Simulation summary

Within HSE06 + spin-orbit coupling, p-type carriers in HgCdS2 [P3m1] is found to have a highest power factor over relaxation time (with a coefficient of at least 100 microvolt per K, 300 K) of 7.7 ×10¹⁰ W/(m K² s).
Ba3Fe2O6 [I4/mmm] was studied in r2SCAN+U and HSE06, where its static dielectric constant equals 19.1.
Zr2Pt2AlBi [I-42d] was studied in r2SCAN meta-GGA, where its elastic constant (C11) equals 208 GPa, its elastic constant (C12) equals 101 GPa, its elastic constant (C13) equals 97.5 GPa, its elastic constant (C33) equals 207 GPa, its elastic constant (C44) equals 67.5 GPa and its elastic constant (C66) equals 66.8 GPa.
K3VO4 [I-42m] was studied in r2SCAN meta-GGA (remark: signs depend on the cell's orientation), where its piezoelectric stress coefficient (e14) equals -0.41 C/m² and its piezoelectric stress coefficient (e36) equals -0.47 C/m².
Conduction electrons in InGa2AlS6 [C2/c] was studied in r2SCAN + spin-orbit coupling, where its Seebeck coefficient at 300 K (doping 1e+18 per cm³) equals -340 μV/K, its Seebeck coefficient at 300 K (doping 1e+19 per cm³) equals -181 μV/K, its Seebeck coefficient at 300 K (doping 1e+20 per cm³) equals -83 μV/K and its Seebeck coefficient at 300 K (doping 1e+21 per cm³) equals -34 μV/K.
Within r2SCAN meta-GGA, LaNiGe2 [Cmcm] is found to have a plasma energy (a) of 4.6 eV, a plasma energy (b) of 3.3 eV and a plasma energy (c) of 4.7 eV.
Within r2SCAN+U, MnFe3Te4 [Cm] (remark: without LO-TO splitting) is found to have a highest zone-center phonon of 219 cm⁻¹.
Fe3O2(PO4)2 [P21/c] was studied in r2SCAN+U, where its formation energy equals -1.98 eV per atom.
Sr3Ta4O12 [Im-3] was studied in r2SCAN meta-GGA, where its plasma energy equals 3.8 eV, its root mean square Fermi speed equals 0.63 ×10⁶ m/s, its coupling weighted logarithmic mean phonon energy equals 35 meV, its coupling weighted root mean square phonon energy equals 49 meV, its lambda times mean square phonon energy equals 490 meV² and its phonon energy below which half of lambda lies equals 40 meV.
Within r2SCAN + spin-orbit coupling, p-type carriers in MgGa2SiN4 [I-42m] is found to have a Seebeck coefficient at 900 K (doping 1e+18 per cm³) of 839 μV/K, a Seebeck coefficient at 900 K (doping 1e+19 per cm³) of 641 μV/K, a Seebeck coefficient at 900 K (doping 1e+20 per cm³) of 444 μV/K and a Seebeck coefficient at 900 K (doping 1e+21 per cm³) of 255 μV/K.
MgAlO(AsO4) [C2/c] was studied in r2SCAN meta-GGA (remark: has imaginary modes), where its most imaginary phonon frequency equals -51 cm-1, its highest phonon frequency equals 959 cm-1 and its highest longitudinal phonon frequency at gamma equals 959 cm-1.
Within HSE06 + spin-orbit coupling, p-type carriers in Si2TeSe3 [Cm] is found to have a highest power factor over relaxation time (300 K) of 11 ×10¹⁰ W/(m K² s), a highest power factor over relaxation time (600 K) of 23 ×10¹⁰ W/(m K² s) and a highest power factor over relaxation time (900 K) of 28 ×10¹⁰ W/(m K² s).
Within r2SCAN meta-GGA, SrAlRuO6 [P312] (at T = 300 K) is found to have a lattice thermal conductivity within one 100 nm grain (a) of 3.0 W/(m K), a lattice thermal conductivity within one 100 nm grain (b) of 3.0 W/(m K) and a lattice thermal conductivity within one 100 nm grain (c) of 1.8 W/(m K).
Within r2SCAN and r2SCAN+rVV10, Ba3Al2S6 [C2/c] is found to have a static dielectric constant of 11.2.
Within HSE06 + spin-orbit coupling, electrons in ZnSe [R3m] is found to have a highest power factor over relaxation time (300 K) of 1.5 ×10¹⁰ W/(m K² s), a highest power factor over relaxation time (600 K) of 4.1 ×10¹⁰ W/(m K² s) and a highest power factor over relaxation time (900 K) of 7.4 ×10¹⁰ W/(m K² s).
Within r2SCAN + spin-orbit coupling, InSbSe [Cm] is found to have a undoped Seebeck coefficient (600 K) of -421 μV/K and a undoped Seebeck coefficient (900 K) of -317 μV/K.